Computed values

the gas-phase dissociative electron attachment e⁻ + RuOCl4 → RuOCl3⁻ + Cl was studied in ωB97M-V//ωB97X-D3(BJ) (remark: not checked against measurements; unsure, as CCSD(T) disagrees), where its thermochemical threshold at 0 K equals -2.69 eV.

the gas-phase dissociative ionization e⁻ + WO(OMe)2 → WO(OMe)⁺ + OCH3 + 2 e⁻ was studied in B2GP-PLYP-D3(BJ)//ωB97X-D3(BJ) (remark: not checked against measurements; a ground state's spin is unsure), where its thermochemical threshold at 0 K equals 12.65 eV.

Within PBE0-D3(BJ)//ωB97X-D3(BJ), the gas-phase ion-pair formation e⁻ + InCpMe → InMe⁺ + Cp⁻ + e⁻ (remark: not checked against measurements) is found to have a thermochemical threshold at 0 K of 6.76 eV.

Within B2GP-PLYP-D3(BJ)//ωB97X-D3(BJ), the gas-phase dissociative electron attachment e⁻ + Co(EtCp)H → CoH⁻ + EtCp (remark: not checked against measurements; a ground state's spin is unsure) is found to have a thermochemical threshold at 0 K of 2.99 eV.

the gas-phase dissociative electron attachment e⁻ + ZnMe(NHMe) → Zn(NHMe)⁻ + CH3 was studied in r2SCAN-D4//ωB97X-D3(BJ) (remark: not checked against measurements), where its thermochemical threshold at 0 K equals 1.84 eV.

Within PBE0-D3(BJ)//ωB97X-D3(BJ), the gas-phase ion-pair formation e⁻ + PCl5 → PCl4⁺ + Cl⁻ + e⁻ (remark: not checked against measurements) is found to have a thermochemical threshold at 0 K of 5.75 eV.

Within ωB97M-V//ωB97X-D3(BJ), the gas-phase dissociative electron attachment e⁻ + Ti(CF3)(OMe)3 → Ti(CF3)(OMe)2 + OCH3⁻ (remark: not checked against measurements) is found to have a thermochemical threshold at 0 K of 2.49 eV.

the gas-phase dissociative ionization e⁻ + Mo(EtCp)(CO)2(NO) → Mo(CO)2(NO)⁺ + EtCp + 2 e⁻ was studied in ωB97M-V//ωB97X-D3(BJ) (remark: not checked against measurements), where its thermochemical threshold at 0 K equals 11.69 eV.

the gas-phase dissociative electron attachment e⁻ + (SiMe2OMe)2O → CH3OSi(CH3)OSi(CH3)2OCH3⁻ + CH3 (parent molecule: 1,3-dimethoxytetramethyldisiloxane) was studied in ωB97M-V//ωB97X-D3(BJ) (remark: not checked against measurements), where its thermochemical threshold at 0 K equals 2.77 eV.

the gas-phase dissociative electron attachment e⁻ + BH3(PMe3) → BH2(PMe3) + H⁻ was studied in ωB97M-V//ωB97X-D3(BJ) (remark: not checked against measurements), where its thermochemical threshold at 0 K equals 3.22 eV.

the gas-phase dissociative electron attachment e⁻ + B(OMe)2 → B(OMe) + OCH3⁻ was studied in B2GP-PLYP-D3(BJ)//ωB97X-D3(BJ) (remark: not checked against measurements), where its thermochemical threshold at 0 K equals 2.18 eV.

Within B2GP-PLYP-D3(BJ)//ωB97X-D3(BJ), the gas-phase DEA channel SnCl$_{2}$(NH$_{2}$)$_{2}$ + e⁻ → SnCl$_{2}$(NH$_{2}$) + NH$_{2}$⁻ (remark: not checked against measurements) is found to have a thermochemical threshold at 0 K of 2.35 eV.